We ran r²SCAN+rVV10//rev-vdW-DF2 on Ir(cyclo[CH2CHCHCHCHCH])(MeCp) adsorbed on Ir(111) (remark: the same calculation in rev-vdW-DF2 missed its lab check) and found that its formation energy w.r.t. Ir(s) + CH4(g) + H2(g) is 11.08 eV.
When oxygen interstitial defect in amorphous In-Ga-Zn oxide of metal composition In:Ga:Zn = 1:4:1 (at a site where it rests at charge 0 as a peroxide ion, with O bonded to In at 2.17 Å, In at 2.23 Å, and O bonded to Ga at 1.93 Å, Ga at 2.02 Å, Fermi level at the conduction band minimum, against ½O2) is calculated with r2SCAN (remark: a learned potential made the glass; not checked against measurements, and a related check on crystals missed; one site in one model), the formation energy in charge state 0 is 0.80 eV and the formation energy in charge state -2 is -1.01 eV.
We ran HSE06 on an N vacancy near the Si3N4/Al0.25Ga0.75N interface, polar faces of Al0.25Ga0.75N (4.0 Å deep in a-Si3N4 on N-face Al0.25Ga0.75N (000-1), interface 2, 3 Si neighbours, Fermi level at the Al0.25Ga0.75N valence-band maximum, chemical potential from the N2 molecule) (remark: one site in one model; not checked against measurements) and found that its defect formation energy in charge state +2 is -2.53 eV, its defect formation energy in charge state +1 is -1.08 eV and its defect formation energy in charge state 0 is 2.85 eV.
When CH2C(CH2)O adsorbed on the Pt(111) surface is calculated with optB88-vdW//rev-vdW-DF2 (remark: the same calculation in rev-vdW-DF2 missed its lab check), the E_form (ref. CH4(g), H2O(g), H2(g)) is 2.61 eV.
We ran rev-vdW-DF2 on the CH2CH adsorbate on (021)-oriented C49 TiSi2 terminated by its Si plane (lattice constants a < c < b) (remark: this method missed its lab check) and found that its formation energy ΔEf with respect to gaseous CH4 and H2 is 1.52 eV.
We ran rev-vdW-DF2 on flake-C10 adsorbed on Ru(10-15) (flake-C10: two fused rings of six bare carbon atoms) (remark: this method missed its lab check) and found that its formation energy ΔEf with respect to gaseous CH4 and H2 is 14.69 eV.
We ran rev-vdW-DF2 on MoO(NH2)Cl4 on β-Mo2N(001) with both Mo and N atoms in the terminating layer (remark: this method missed its lab check; some starts fell apart, so it may be short-lived) and found that its formation energy relative to Mo(s), HCl(g), NH3(g), H2O(g) and H2(g) is -6.33 eV.
We ran RPBE//rev-vdW-DF2 on CH3N adsorbed on Si-terminated ZrSi2(021) (axes c < a < b) (remark: the same calculation in rev-vdW-DF2 missed its lab check) and found that its E_form (ref. CH4(g), NH3(g), H2(g)) is 0.70 eV.
We ran HSE06 on O vacancy near the amorphous ZrO2/amorphous Al2O3 interface (at a depth of 2.0 Å in amorphous Al2O3 from interface 2, with 3 Al and 1 Zr nearest neighbors, EF = E_VBM of a-ZrO2, relative to molecular O2) (remark: one site in one model; not checked against measurements) and found that its defect formation energy in charge state 0 is 6.09 eV.
We ran r²SCAN+rVV10//rev-vdW-DF2 on Al(N(CH3)3) adsorbed on Al-terminated θ-CuAl2(001) (remark: the same calculation in rev-vdW-DF2 missed its lab check) and found that its ΔE_form (ref. Al(s), CH4(g), NH3(g), H2(g)) is 2.23 eV.
When CH3C(CH2)CH2 adsorbed on the Mo(110) surface is calculated with r²SCAN+rVV10//rev-vdW-DF2 (remark: the same calculation in rev-vdW-DF2 missed its lab check), the formation energy ΔEf with respect to gaseous CH4 and H2 is 1.69 eV.
We ran optB88-vdW//rev-vdW-DF2 on Co/Si-terminated CoSi(100) with adsorbed CH3C (remark: the same calculation in rev-vdW-DF2 missed its lab check) and found that its formation energy ΔEf with respect to gaseous CH4 and H2 is 1.80 eV.
We ran r2SCAN on a-In-Ga-O (In:Ga = 1:1) containing an Cl_i defect (where at net charge -1 it sits as a chloride ion forming a 2.51 Å Cl–Ga bond plus 2.74 Å and 2.79 Å Cl–In bonds, electron chemical potential at the CBM, referred to (1/2)Cl2) (remark: a learned potential made the glass; not checked against measurements; one site in one model) and found that its formation energy in charge state -1 is -0.57 eV.
When RhH adsorbed on Rh(111) is calculated with rev-vdW-DF2 (remark: this method missed its lab check), the reaction energy for formation from Rh(s) and H2(g) is 0.99 eV.
We ran HISS on substitutional N on the O site in amorphous In-Zn-O (In:Zn = 1:1) (for EF at the conduction band minimum and ½N2 and ½O2 reservoirs, at the oxygen site formerly bound to indium at 2.08, 2.12 and 2.15 Å) (remark: a learned potential made the glass; not checked against measurements, and a related check on crystals missed; one site in one model; may include the glass's own relaxation) and found that its formation energy in charge state -1 is 4.03 eV.
When an interstitial O2 molecule in 2:3:1 amorphous In-Ga-Zn oxide (ratio In:Ga:Zn) (adjacent to a void, where the charge 0 state is a triplet O2 molecule with no metal bound to either O, Fermi energy at the conduction band edge, relative to gaseous O2) is calculated with HSE06 (relaxed in HSE06) (remark: a learned potential made the glass; not checked against measurements, and a related check on crystals missed; without dispersion; one site in one model), the formation energy in charge state 0 is 1.15 eV, the formation energy in charge state -1 is 0.78 eV and the formation energy in charge state -2 is -0.46 eV.